First-principles data

With HSE06 + one-dimensional multiphonon theory, we obtain for a vacancy of O in wurtzite ZnO (P63mc) (net spin 1 μB at charge +1 and 0 μB at charge 0) (remark: one charge is never the lowest (negative U); from an extrapolated curve; near or past the s-wave limit, so it only shows fast capture; such values missed their lab check badly, and real capture can be far faster) an electron capture cross section by direct multiphonon emission at 300 K for the defect in charge state +1 of 3.9e-12 cm², an electron capture cross section by direct multiphonon emission at 150 K for the defect in charge state +1 of 9.2e-12 cm², an electron capture cross section by direct multiphonon emission at 450 K for the defect in charge state +1 of 2.3e-12 cm², a C_n (300 K, direct multiphonon capture, defect charge q = +1 before capture) of 9.2e-05 cm³/s and an E_a of the electron capture cross section around 300 K, defect initially in charge state +1 of -0.03 eV. Calculations on an O atom (bonded to 2 In, 1 Ga and 1 Zn; 3.89 Å from the defect) at interstitial H (charge +1; as a hydroxyl; nearest metals In at 2.4 Å, In at 2.5 Å, In at 2.6 Å, Ga at 3.1 Å and In at 3.1 Å) in a-In–Ga–Zn–O with cation ratio In:Ga:Zn = 3:1:1 with r2SCAN (remark: not checked against measurements; a learned potential made the glass; without the cell's charged background, about 0.2 eV higher per unit of positive charge; with the core hole its sign may differ) yield an O 1s XPS binding energy shift (initial-state approximation) referenced to the mean of all O sites in the defect-free film of 0.67 eV and an O 1s binding energy shift without final-state effects, relative to the same atom in the absence of the defect of 0.03 eV. Calculations on the (111) face of aluminum with one platinum atom incorporated substitutionally in its first atomic layer with BEEF-vdW on rescaled rev-vdW-DF2 geometries (remark: the same calculation in rev-vdW-DF2 missed its lab check on pure metals) yield an E_sub (Pt replacing Al, solid Pt and Al as references) of -1.81 eV. With HSE06-D3(BJ)//r2SCAN+rVV10 with a ωB97M-V cluster correction, we obtain for the etch step (*Si)2(*SiH)SiH + HCl(g) → (*Si)(*SiH)SiHCl + *SiH (HCl breaking the Si-Si back bond; biaxially strained by +2%) on (100) silicon with a 2×1 dimer reconstruction and every dimer atom singly H-terminated (lateral cell size: 1.23 nm²) (remark: r2SCAN+rVV10 missed its lab check on barriers) a barrier height ΔE‡ above the adsorbed pre-reaction complex of 1.41 eV, a transition state energy E_TS referenced to the free reactants of 1.20 eV, a reverse barrier height of 1.60 eV and an overall activation barrier ΔE‡ (largest uphill difference between any state and a subsequent one) of 1.41 eV. Calculations on Ce-doped t-Hf0.5Zr0.5O2 (P42/nmc, 6.25% Ce on cation sites) (on a (111) polar-phase template at +2% epitaxial strain, in its own energetically favored orientation, one Hf15Zr15Ce2O64 quasirandom configuration) with PBEsol (remark: not checked against measurements; the tetragonal cell is distorted, and is tetragonal only on average) yield an average high-frequency dielectric constant ε_∞ of 5.48. Calculations on Sm-substituted m-phase HfO2 (P21/c) with a Sm cation fraction of 6.25% and a compensating O-vacancy fraction of 1.56% (relaxed lattice parameters and positions (zero stress), one Hf30Sm2O63 SQS, no configurational averaging) with r2SCAN+rVV10 yield a tr(ε^S)/3 (static, relative) of 17.3, a lowest principal low-frequency permittivity at constant strain, electronic plus ionic of 14.5, an intermediate principal low-frequency dielectric constant at constant strain, ionic plus electronic of 17.8 and a largest principal static dielectric constant at fixed strain of 19.4. With PBE0-D3(BJ)/SMD//B3LYP-D4, we obtain for aqueous Si–Si hydrolysis of the silicon model cluster SiF3–SiH3 (3 additional explicit water molecules, pure water, associative mechanism) (remark: this method missed its lab check) an effective activation Gibbs energy at 25 °C (maximum rise above the lowest preceding minimum, reactants included) of 96.1 kJ mol⁻¹ and a log10 of the Eyring rate constant per bond (s⁻¹) in pure water at 25 °C of -4.0. With optB88-vdW//rev-vdW-DF2, we obtain for the reaction TaH3Cp2* → TaH3(Cp)* + (Cp)* on Si-terminated TaSi2(10-12) (remark: the same calculation in rev-vdW-DF2 missed its lab check; it probably has a faster way to split; DFT didn't follow the whole path) an activation energy (E_a) relative to the adsorbed reactant state of 0.89 eV and a transition-state energy referenced to the vapour-phase reactant of -0.53 eV. With r2SCAN, we obtain for the C54 TiSi2(001) / about 5 Å of melt-quenched TiN / C54 TiSi2(001) junction (the lowest in energy of 3 small samples, listed from the bottom up, close-packed rows parallel, with a the shortest axis and c the longest) (remark: a learned potential made the glass; the film has reacted with the leads) an average Bader charge per Ti atom in the interlayer of 1.61 e and an average Bader charge per N atom in the interlayer of -1.73 e. With r2SCAN, we obtain for an O atom (bonded to 1 In and 2 Ga; 3.47 Å from the defect) at interstitial H (charge -1; as H on metal; nearest metals Zn at 1.7 Å, Zn at 1.7 Å, Ga at 2.8 Å, Zn at 3.4 Å and Ga at 3.5 Å) in a-InGaZnO4 (remark: such values missed their lab check; a learned potential made the glass; usually not the lowest form at this charge; includes a lasting rearrangement of the glass) a ¹⁷O quadrupole coupling constant (C_Q) of 5.18 MHz and an electric field gradient asymmetry parameter of 0.43. Calculations on the CHCHCHC/Ir(211) adsorption system with rev-vdW-DF2 yield a q_ads (Bader) of -0.51 e, a work-function difference between the surface with and without the adsorbate, one adsorbate per 1.09 nm² of -0.57 eV and a largest harmonic frequency of the adsorbed species of 3042 cm^-1. Calculations on the gas-phase reaction HfCl4(py) → HfCl4 + pyridine (py: pyridine) with ωB97M-V//PBE0-D3(BJ) (remark: not checked against measurements) yield a bond strength as the dissociation enthalpy at T = 298 K of 97.2 kJ mol⁻¹, a G(products) − G(reactants) at 298 K and 1 bar of 52 kJ mol⁻¹, a G(products) − G(reactants) at 500 K and 1 bar of 19 kJ mol⁻¹ and a G(products) − G(reactants) at 700 K and 1 bar of -13 kJ mol⁻¹. With HSE06 on r2SCAN geometries, we obtain for an In atom (bonded to 6 O; 3.94 Å from the defect) at interstitial H (charge +1; as a hydroxyl; nearest metals Zn at 2.4 Å, In at 2.5 Å, Zn at 2.6 Å, In at 2.6 Å and In at 2.7 Å) in non-crystalline In-Zn oxide of metal composition In:Zn = 1:1 (remark: such values missed their lab check, which had only other elements; a learned potential made the glass) a QCC C_Q for In-115 of 157 MHz. Calculations on the CClBr + I⁻ channel of DEA to gaseous CClBrI with PBE0-D3(BJ)//ωB97X-D3(BJ) (remark: not checked against measurements) yield a thermodynamic threshold energy at 0 K of -1.06 eV. Calculations on gaseous SO2Cl2⁺ (doublet, cation of: sulfuryl chloride) with ωB97X-D3(BJ) yield a Hirshfeld charge of the sulfur atom of 0.56 e, a Hirshfeld net atomic charge on each oxygen of -0.04 e, a Hirshfeld net atomic charge on each chlorine of 0.26 e, a net Hirshfeld spin population at the S site of 0.01, an unpaired spin population on each oxygen from Hirshfeld analysis of 0.48 and an unpaired spin population on each chlorine from Hirshfeld analysis of 0.02. Calculations on an adlayer of Me-amd on Ni/Si-terminated NiSi(010) (axes b < a < c) (1.73 nm² cell, Me-amd: N,N'-dimethylacetamidinate) with rev-vdW-DF2 (remark: not checked against measurements) yield a mean formation energy per adsorbate at 0.6 per nm², referenced to CH4(g), NH3(g) and H2(g) of 2.12 eV, a mean formation energy per adsorbate at 1.2 per nm², referenced to CH4(g), NH3(g) and H2(g) of 2.24 eV, a mean formation energy per adsorbate at 1.7 per nm², referenced to CH4(g), NH3(g) and H2(g) of 2.36 eV, a mean formation energy per adsorbate at 2.3 per nm², referenced to CH4(g), NH3(g) and H2(g) of 2.47 eV, a mean formation energy per adsorbate at 2.9 per nm², referenced to CH4(g), NH3(g) and H2(g) of 2.58 eV and a mean formation energy per adsorbate at 3.5 per nm², referenced to CH4(g), NH3(g) and H2(g) of 2.83 eV.